Simulation summary

* cubic Ni3Al (trinickel aluminide) (space group Pm-3m, No. 221), O trapped at a vacancy of Ni: r2SCAN+rVV10 on rescaled r2SCAN geometries (remark: not checked against measurements; run without spin, though r2SCAN would give the crystal moments) log10 of the vacancy-to-host-atom ratio at which half of the oxygen is trapped at 100 °C -18.2, log10 of the vacancy-to-host-atom ratio at which half of the oxygen is trapped at 400 °C -10.4, log10 of the vacancy-to-host-atom ratio at which half of the oxygen is trapped at 800 °C -6.8